With r2SCAN on HSE06 geometries, we obtain for a Rh-on-Ga substitution in monoclinic InGaZnO4 (space group P2/m) (Ga and Zn ordered in rows, charge +1, spin 1/2, about Cs symmetry, nucleus: O with 1 Rh at 1.86 Å and 2 Zn at 2.06 Å, 1.86 Å from the atom with the most spin) (remark: in a test radical the isotropic part was over 25% off the all-electron value) an isotropic ¹⁷O hyperfine constant A_iso of -19.0 MHz and an anisotropic ¹⁷O hyperfine coupling constant b (A∥ = a + 2b) of -21.7 MHz. With r²SCAN, we obtain for a Zn atom (neighbours O at 1.89, 1.94, 2.07 and 2.14 Å; nearest metal Ga at 2.76 Å; 2.69 Å from the defect) at an O vacancy holding two H (charge +1; as two H on metals; the missing O was bonded to 3 Ga and 1 Zn; nearest metals Ga at 1.8 Å, Ga at 2.0 Å, Ga at 2.4 Å, Zn at 2.5 Å and Ga at 3.5 Å) in amorphous In-Ga-Zn oxide (In:Ga:Zn = 1:4:1) (remark: a learned potential made the glass; the structure isn't a minimum in HSE06; the isotropic part lacks core polarization; this form is never the stable one in HSE06) an isotropic part of the ⁶⁷Zn hyperfine interaction of -6.3 MHz, a ⁶⁷Zn HFC tensor principal value of least magnitude of -6.0 MHz, a principal ⁶⁷Zn hyperfine coupling constant of intermediate magnitude of -6.4 MHz and a ⁶⁷Zn hyperfine coupling Azz (largest-magnitude principal value) of -6.5 MHz. Calculations on a vacancy of N next to interstitial H in wurtzite GaN (space group P63mc) (charge +1, spin 1/2, about Cs symmetry, nucleus: Ga with 1 H at 1.79 Å and 3 N at 1.90 to 1.91 Å, 3.46 Å from the atom with the most spin) with r2SCAN on HSE06 geometries (remark: this charge is never the stable one; the isotropic part lacks core polarization; in a test radical the isotropic part was over 25% off the all-electron value) yield a ⁶⁹Ga isotropic hyperfine coupling of 107 MHz and an anisotropic part (A∥ − a_iso)/2 of the ⁶⁹Ga hyperfine interaction of 9.42 MHz. Calculations on a Hf-on-W substitution in 2H-WSe2 with DD-RSH-CAM (remark: spin-orbit coupling matters here, and is left out; less sure for a partly filled d or f shell) yield a double acceptor level (−1/−2) above Ev of 0.77 eV and a double acceptor level (−1/−2) below Ec of 0.74 eV. With r2SCAN-D4//ωB97X-D3(BJ), we obtain for the gas-phase dissociative ionization e⁻ + HfOI2 → HfI2⁺ + O + 2 e⁻ (remark: not checked against measurements) a thermochemical threshold at 0 K of 14.73 eV. With ωB97M-V/C-PCM//B3LYP-D4, we obtain for F⁻-induced scission of the Ge-H bond of GeH(GeH3)2-H (a Ge model cluster) in water (no further explicit waters, etchant at 1 mol/L, direct path with no adduct) (remark: this method missed its lab check; with so few waters the separated reactants lie too high, so the etchant seems too reactive) a Gibbs free energy of association of the separated reactants into the reactant complex at 25 °C of 16.6 kJ/mol and a Gibbs free energy of the product complex relative to the separated reactants at 25 °C of 114.3 kJ/mol. Calculations on a Br-on-C substitution in 3C-SiC (μi = μi(pure element) for every species) with r2SCAN with HSE06 band edges (remark: not converged with the cell's size; an unsure finite-size correction; not checked against measurements) yield a formation energy (EF = Eg/2) of 4.92 eV and a preferred defect charge q with the electron chemical potential at mid-gap of 3 e. Calculations on a C atom (in C6H18N3Ti; bonded to 3 H and N; C-N 1.46 Å; one of 5 alike) of the adsorbed product of the step Ti(NMe2)4 → Ti(NMe2)3* + NMe2* on clean Ru(0001) (adsorption density 0.99 nm⁻²) with r2SCAN+rVV10 (remark: the product may have lower forms) yield a smallest bond length d(C–H) of 1.09 Å, a longest C–H bond length of 1.10 Å and a perpendicular height above the outermost heavy atom of the adsorbate-free substrate of 2.8 Å. With r²SCAN, we obtain for an O atom (neighbours In at 2.10 Å (which has 5 O), In at 2.22 Å (6 O), In at 2.30 Å (5 O), In at 2.35 Å (6 O); 2.99 Å from the defect) at an O vacancy holding one H (charge +1; as H on metal; the missing O was bonded to 2 In and 1 Ga; nearest metals In at 1.8 Å, In at 2.0 Å, Ga at 2.8 Å, In at 3.6 Å and Ga at 3.7 Å) in amorphous In-Ga mixed oxide with a molar In-to-Ga ratio of 1:1 (remark: not checked against measurements; a learned potential made the glass; includes a lasting rearrangement of the glass; without the cell's charged background, about 0.2 eV higher per unit of positive charge; with the core hole its sign may differ) an O 1s binding energy shift in the initial-state approximation, relative to the O mean in the pristine film of 0.16 eV and an initial-state O 1s core-level binding energy shift relative to the same atom in the defect-free structure of 0.63 eV. With transition-state theory on ωB97M-V//r2SCAN+rVV10, we obtain for tricarbonyl(trimethylenemethane)ruthenium adsorbed on a full inhibitor layer of butylphosphonic acid (bound by BuPO3H2 + OH* → PC4H10O3* + H2O; 0.7 per nm²) on SiOCH, modeled as methylated amorphous SiO2 with 2.8 Si-CH3 and 1.4 OH per nm² (cell footprint 1.45 nm²) (remark: not checked against measurements; one patch of a glass that a learned potential made; the slab may have a lower form; with estimated vibrations) an Arrhenius Ea for molecular desorption at 250 °C of 0.53 eV, a decadic logarithm of the molecular desorption rate constant in s⁻¹ at 150 °C of 11.2 and a decadic logarithm of the molecular desorption rate constant in s⁻¹ at 250 °C of 12.4. Calculations on cubic CoSi2 (space group Fm-3m) (CaF2 prototype, tensile axis ∥ [100], constant hydrostatic P = 4 GPa, other σij relaxed, σ = ε = 0 under pressure alone) with PBEsol (remark: past the first instability in r2SCAN) yield a true stress σ at a tensile strain of 45% of 43.2 GPa, a true stress σ at a tensile strain of 47.5% of 44.0 GPa, a true stress σ at a tensile strain of 50% of 44.5 GPa, a true stress σ at a tensile strain of 52.5% of 45.0 GPa, a true stress σ at a tensile strain of 55% of 45.2 GPa and a true stress σ at a tensile strain of 57.5% of 45.3 GPa. With B2GP-PLYP-D3(BJ)//ωB97X-D3(BJ), we obtain for OH⁻ formation from NiO(OH) by gas-phase DEA with loss of neutral NiO (remark: not checked against measurements; spin-contaminated) a thermochemical threshold at 0 K of 2.04 eV. Calculations on the thermal ALD cycle MoF6 → purge → Si2Cl6 → purge → H2 → purge for Mo3Si on the Si-terminated (110) surface of Mo3Si (doses: 10 Pa for 2 s then 100 Pa for 10 s then 100 Pa for 10 s, with 5 s purges) with a mean-field microkinetic model on r2SCAN+rVV10//rev-vdW-DF2 (worse than guessing on published processes) (remark: this model missed its lab check; saturation is unsure, as dense layers rebuild the surface; no growth of Mo3Si; that may be false, as this functional puts deposition too far uphill; the outcome rests on a by-product's vapour pressure, which is very unsure) yield a net Mo atom uptake per ALD cycle at 200 °C of 0.00 atoms/nm² and a net Si atom uptake per ALD cycle at 200 °C of 0.00 atoms/nm². Calculations on bulk SiGe (F-43m) in which Ga substitutes for 6.25% of the Ge (N_Ga = 1.5×10²¹ cm⁻³) (ordered alloy, neutral dopants in a periodic supercell, undoped r2SCAN lattice parameters, without SOC) with TASK on r2SCAN geometries (remark: not checked against measurements) yield an EV − EF of 0.476 eV and a depth of the Fermi level below the CBM of 1.495 eV. With RPBE, we obtain for an ordered alloy with aluminum at a site fraction x = 1/16 on the silicon sublattice of Si (space group Fd-3m) (charge-neutral Si15Al cell with F-43m symmetry, sheared on the (111) plane in the [11-2] direction, remaining stresses relaxed to zero) (remark: not checked against measurements; earlier instabilities weren't tested) an ideal shear strength (ISS) taken as the first peak in true stress of 6.87 GPa, a shear strain (engineering) at peak stress of 31.5 % and a change in ideal shear strength relative to the pure host of -12.0 %. With r²SCAN, we obtain for C on Si's site at the stacking fault on (0001) in TaSi2 (space group P6222) (with a shift of 1/6[2-1-10]) (remark: not checked against measurements) an E_seg at the site nearest the fault plane, negative for binding of -0.247 eV, a segregation energy at the lowest-energy site near the fault (negative = bound) of -0.738 eV and a change in fault energy per 1% of sites, estimated for a dilute random solid solution of -23.8 mJ/m². Calculations on a complex of a missing Ga atom and a Si-on-Ga substitution in beta-Ga2O3 (space group C2/m) (charge -1, spin 1/2, on the Ga site with 4 O at a mean 1.84 Å and the Ga site with 4 O at a mean 1.84 Å, about Cs symmetry, nucleus: Ga with 4 O at 1.84 Å, 4.24 Å from the atom with the most spin) with HSE06 (remark: this charge is never the stable one; the isotropic part lacks core polarization) yield a smallest-magnitude principal value of the ⁶⁹Ga hyperfine tensor of 2.60 MHz, a ⁶⁹Ga principal hyperfine coupling constant (second largest in magnitude) of 2.70 MHz and a largest-magnitude principal value of the ⁶⁹Ga hyperfine tensor of 12.3 MHz. Calculations on interstitial Cu in zinc blende GaAs (q = +1, defect density 1×10²⁰ cm⁻³, without phonon-carrier scattering) with r2SCAN + T-matrix and Boltzmann transport (remark: this method missed its lab check on dopants that give free carriers; the defect's scattering is probably a little low; rough, as an atom is too loosely held to be harmonic) yield a κph at 300 K for a 20 nm phonon-boundary scattering length of 5.77 W/(m·K), a κph at 300 K for a 100 nm phonon-boundary scattering length of 11.4 W/(m·K) and a κph at 300 K for a 1000 nm phonon-boundary scattering length of 19.4 W/(m·K). Calculations on an O atom (bonded to 2 In and 2 Zn; 1.91 Å from the defect) at an O vacancy (charge +2; the missing O was bonded to 3 In and 1 Zn; nearest metals Zn at 1.7 Å, In at 2.6 Å, In at 2.7 Å, In at 2.8 Å and Zn at 3.2 Å) in amorphous In-Zn mixed oxide with a molar In-to-Zn ratio of 1:3 with LAK on r2SCAN geometries (remark: such values missed their lab check; a learned potential made the glass; includes a lasting rearrangement of the glass) yield a nuclear quadrupole coupling constant C_Q of ¹⁷O of 3.46 MHz. With rev-vdW-DF2, we obtain for the surface reaction IrF_ad → Ir_ad + F_ad on I/Ir(111) (I precoverage 2.9 atoms nm⁻²) (1.03 nm² of surface per periodic cell) a breaking Ir-F bond distance at the TS of 2.16 Å, a magnitude of the TS imaginary frequency with the slab atoms held fixed of 126 cm-1, a net QTAIM charge on the adsorbate in the transition state of -0.39 e and a ZPE(TS) − ZPE(reactant state) of -0.02 eV. Calculations on AlCl3 adsorbed on a full inhibitor layer of (dimethylamino)trimethylsilane (bound by SiMe3(NMe2) → SiC5H14N* + ½ H2; 2.0 per nm²) on bare W(110) (1.48 nm² cell) with r2SCAN+rVV10 (remark: not checked against measurements) yield an energy of molecular adsorption, with negative values meaning bound of -1.40 eV. Calculations on interstitial Zn in alpha-AlF3 with r2SCAN with HSE06 band edges (remark: a lower state may be missing; an unsure finite-size correction) yield a zero-phonon line (ZPL) for hole capture at q = +1 of 6.38 eV, a Franck–Condon shift for hole capture at charge +1 of 2.00 eV, an average phonon energy for hole capture in charge state +1 of 59 meV, a Huang–Rhys factor (lower bound) for hole capture in the +1 charge state of 34.1, a classical NMP hole-capture barrier (initial charge state +1) of 2.40 eV and a full width at half maximum of the emission band at 300 K for hole capture at charge +1 of 0.89 eV. Calculations on an interstitial carbon impurity at the [1-10]-axis Σ9 (221) symmetric tilt boundary in RuAl (CsCl prototype) (solute concentration per unit boundary area: 3.75 nm⁻²) with r2SCAN + Landauer transport (remark: this method missed its lab check on pure metals' clean boundaries; the solute changed the boundary's structure; may not be converged) yield a solute-induced increase in specific grain boundary resistance of 0.653 fΩ m², a Sharvin-corrected specific resistance of 1.50 fΩ m², an average probability of electron reflection of 67.5 % and an areal Landauer conductance of 0.4488 ×10¹⁵ S/m². With r2SCAN+rVV10//rev-vdW-DF2, we obtain for the reaction Si(CH3)(N(C(CH3)(NCH3))(CH3))* → SiN(C(CH3)(NCH3))(CH3)* + CH3* on Co(0001) (remark: not checked against measurements) a reaction energy with each species adsorbed separately of 0.26 eV.